DFT results

Crystal	Symmetry	Case	Theory	Result
TaRhCo2	P4/mmm	-2% biaxial strain in the (100) plane	r²SCAN	lattice constant c 3.598 Å; density 13.43 g cm⁻³; avg. NN distance rNN 2.560 Å; shortest Co–X distance (X in the first shell) 2.560 Å; largest Co–ligand distance in the first coordination shell 2.628 Å; strain component in the direction normal to (100) 1.898 %
Nb7Ni6	R-3m	+2% uniaxial strain along [1-100]	r²SCAN	lattice constant c 26.65 Å; density 8.884 g cm⁻³; avg. NN distance rNN 2.548 Å; shortest Nb–X distance (X in the first shell) 2.540 Å; largest Nb–ligand distance in the first coordination shell 3.192 Å; avg. transverse strain εT -0.564 %